Calculated properties

- Sb5Te4 [P-3m1]: r²SCAN+rVV10 magnetic moment 0.0 μB per atom
- IrSc3Se3 [Pm-3m]: r2SCAN magnetic moment 0.0 μB per atom
- Ca3(BO3)2 (calcium orthoborate) [Pnnm]: r2SCAN magnetic moment 0.0 μB per atom
- antiperovskite AlY3C: r2SCAN magnetic moment 0.0 μB per atom
- ZnSe2O5 (zinc diselenite) [Pbcn]: r²SCAN+D4 magnetic moment 0.0 μB per atom
- Cs2Hf3Ge3WO16 [Cm]: r²SCANh magnetic moment 0.0 μB per atom
- AcTiO3 [Pnma]: r2SCAN (remark: the magnetic order is undecided) magnetic moment 0.2 μB per atom
- MoO3 (molybdenum trioxide) [I23]: r²SCAN+U magnetic moment 0.0 μB per atom
- W2Ta3Li8Sb5O30 [P1]: r2SCAN magnetic moment 0.0 μB per atom
- Au6Ag9KRb2 [Pnma]: r2SCAN magnetic moment 0.0 μB per atom
- NiV2O6 [R3]: r²SCAN+U magnetic moment 0.0 μB per atom
- MgLiO [P-3m1]: r2SCAN magnetic moment 0.0 μB per atom
- Ta4C3SCl [P3m1]: r2SCAN (remark: the magnetic order is undecided) magnetic moment 0.0 μB per atom
- Al2CN [P-3m1]: r2SCAN magnetic moment 0.0 μB per atom
- GaHg2CuS4 [I-4]: r2SCAN magnetic moment 0.0 μB per atom
- Ga4Au3NaS8 [P1]: r²SCANh magnetic moment 0.0 μB per atom
- PbNiMn2O6 [R-3]: r²SCANh (remark: the magnetic order is undecided) magnetic moment 0.0 μB per atom
- Ta2La2SrO3N4 [Cmc2_1]: rev-vdW-DF2 magnetic moment 0.0 μB per atom
- Ag3NdAs [P4/nmm]: BEEF-vdW (remark: 4f moments left out) magnetic moment 0.0 μB per atom
- AgLiTe6 [P1]: r²SCAN+rVV10 magnetic moment 0.0 μB per atom
- ScCu3Ga2 [P63/mmc]: r2SCAN magnetic moment 0.0 μB per atom
- half-Heusler SnPdZr: r2SCAN magnetic moment 0.0 μB per atom
- Pt8Si3B [Cm]: r2SCAN magnetic moment 0.0 μB per atom
- ScTi6Sn4 [R-3m]: r2SCAN (remark: the magnetic order is undecided) magnetic moment 0.6 μB per atom